First-principles data

When lead hafnium vanadium oxide (PbHfV2O8) [I-4] is calculated with r²SCAN+U, the calculated band gap is 1.47 eV.
When NbCsB2O6 [Pmn21] is calculated with DFT-r2SCAN, the bulk modulus is 57 GPa.
When Hf3Zr4TiO16 [I-4m2] is calculated with DFT-r2SCAN, the static permittivity is 34.2.
When lead titanium oxide (PbTi3O7) [P21/m] is calculated with r²SCANh, the volume is 12.1 Å³/atom.